Crystal, Space group, Method, Result
orthorhombic Ba3Cu4Si2 (010), "Cmmm, No. 65", r2SCAN, surface energy per unit area 0.62 J/m2
monoclinic LiSi6N4 (010), "Cc, No. 9", r2SCAN, ionization energy 5.07 eV